Calculated properties

HSE06 run on hexagonal BaLiSn [P63/mmc, #194] finished: cell volume per atom = 33.0 Å3/atom
r2SCAN run on monoclinic Cd3STe2 [C2, #5] finished: avg. 1NN shell distance (Cd site) = 2.735 Å
r2SCAN run on ScRhSi [P-62m] finished: calculated bandgap = 0.00 eV
rev-vdW-DF2 run on Zn2In2O5 [R3m] finished: CBM effective mass = 0.15 mₑ
PET-OMAD-S (machine-learned potential) run on rhombohedral CdAlSbSe [R3m, #160] (remark: without LO-TO splitting) finished: ω_max(Γ) = 336 1/cm
r2SCAN run on NaLiZrSe3 [C2/m], +0.8% biaxial strain in the (001) plane finished: cell volume per atom = 22.7 Å3/atom
HSE06 run on tetragonal LuSc3S4F4 [I4mm, #107], biaxially strained by +1.5% in the (110) plane finished: calculated bandgap = 1.64 eV
PBEsol run on orthorhombic Sr2MnO3 [Immm, #71], +1% strain along the [010] axis, no transverse cell relaxation finished: calculated bandgap = 0.00 eV
PBEsol run on rhombohedral Ga7NP3Bi3 [R3m, #160] finished: cell volume per atom = 23.3 Å3/atom
HSE06 run on orthorhombic Sr6Cu2AuBi3 [Immm, #71] finished: E_f = -0.68 eV atom⁻¹
PBEsol run on trigonal In2GaAs3 [P3m1, #156], using the In2GaP3 cell parameters (remark: without LO-TO splitting) finished: ω_max(Γ) = 288 1/cm
LDA run on tetragonal Mg3BN3 (magnesium boron nitride) [P4/mmm, #123], uniaxial strain ∥ [001]: -1.2% finished: E_strain = 1.290 meV/atom, axial stress under uniaxial loading (tensile positive) = -3.240 GPa